Crystal	Symmetry	System	Functional	Remark	Result	observed
SnTa3W2	P4/nmm, No. 129	-	r²SCAN+rVV10	-	magnetic moment 0.00 μB/atom	-
BInMo	Cmmm, No. 65	-	r2SCAN	-	formation energy -0.26 eV/atom	-
AsBiMg2O6	Pnma, No. 62	-	r2SCAN	-	shear modulus 46 GPa; Young's modulus 119 GPa	-
Cd3Se2Te	I-4m2, No. 119	-	r²SCAN+rVV10	-	volume 30.4 Å³/atom	-
CMgN2	R-3m, No. 166	-	r²SCAN+rVV10	-	formation energy -0.80 eV/atom	formation enthalpy = -60.3 kcal/mol (298 K)
BaO5SrTc	Pnma, No. 62	-	r2SCAN	-	volume 14.1 Å³/atom	-
Ba7Zn2In4Sn6Br2	R3m	-	r²SCAN+rVV10	-	volume 34.2 Å³/atom	-
Mo7Al6B28	P6/m	neutral Al vacancy, Al-rich	r2SCAN	-	formation energy -0.06 eV	-
MnReSe16W6	Amm2, No. 38	-	r²SCAN+rVV10	-	shear modulus 32 GPa; Young's modulus 79 GPa	-
LiCdZnGaO4	Pc	-	r2SCAN	-	magnetic moment 0.00 μB/atom	-
CdTe2	Pnnm, No. 58	-	r²SCAN+rVV10	-	mean surface energy of the equilibrium shape 0.35 J/m²; share of the equilibrium shape on its main form of face 31 %; flatness of the equilibrium shape 1.01; elongation of the equilibrium shape 1.03; sphericity of the equilibrium shape 0.94; formation energy of a 5 nm particle -0.174 eV per atom	-
BaCu2SiTe4	P3_121, No. 152	carriers: holes	HSE06 with spin-orbit coupling where it matters, averaged at 300 K, over all directions	-	mean hole mass in HSE06 0.49 mₑ	-
Sr7Mg5Si8O28	Cm	-	MS2	-	volume 13.5 Å³/atom	-
N9NaSc9	P4/mmm, No. 123	-	r2SCAN	-	volume 12.3 Å³/atom	-
Ge2Os5Ti3	R-3m, No. 166	O(i) center	r2SCAN	may include the filling of a band	binding energy of one added O atom 0.37 eV	-
RhTe2	C2/m, No. 12	-	r²SCAN+rVV10	-	shear modulus 47 GPa; Young's modulus 121 GPa	-
Ni6IrZn3Al2	P1	-	r2SCAN	-	volume 11.8 Å³/atom	-
Ni2PtTa	Pmn2_1, No. 31	-	r2SCAN	-	density 15.45 g/cm³; energy above competing phases -17 meV/atom; cohesive energy 6.27 eV/atom; states at Fermi level 0.44 per eV per atom	-
AlCoLu(101) slab	Pnma, No. 62	-	RPBE	-	adsorption energy of N by RPBE -1.30 eV	-
BC7K	Pmmm, No. 47	-	r2SCAN	-	bulk modulus 105 GPa	-
C49 Ge2Hf(021) slab	-	-	r2SCAN	-	surface energy 1.05 J/m2	-
CuGe7O32V8	Cm, No. 8	-	HSE06	-	density 5.39 g/cm³; energy above competing phases 44 meV/atom	-
LiPdAl2	Fm-3m	(221) surface	r2SCAN	-	work function 3.82 eV	-
Ca3PbS4	I-43m	-	HSE06	-	calculated least direct gap 3.61 eV; calculated band gap with spin-orbit coupling 3.04 eV	-